Computed values

r2SCAN+U gives cubic Ni2O in No. 224 a volume of 12 Å³/atom.